At the DFT (r2SCAN) level, the Mo_Ru⁰ defect (next to 3 Mo, 8 Ru and 1 W) in trigonal WMoRu₆ (P-3m1, No. 164) (relative to the pure elements, supercell of 48 atoms) shows a formation energy of 0.6 eV. According to DFT (r2SCAN), monoclinic In₃GaAl₂N₆ (C2, No. 5) has a directional harmonic mean hole mass ⟨1/mh*⟩⁻¹ of 0.403 m_0. At the hybrid DFT (HSE06) level, a slab model of the (001) surface of Co₂Ni (t_film ≈ 10 Å, surface ∥ parent {100}_cubic) shows a near-Fermi-level density of states (DOS, window half-width ≈ 0.2 eV) of 0.325 states/eV per atom and a max. atomic spin moment ms of 2.137 μ_B. At the DFT (PBEsol) level, the V_I⁰ defect (site 1 of 3) in triclinic La₆Ge₃I₅ (P-1, No. 2) (simulation box of 28 atoms) shows a near-Fermi-level density of states (DOS, window half-width ≈ 0.4 eV) of 0.365 states/eV per atom.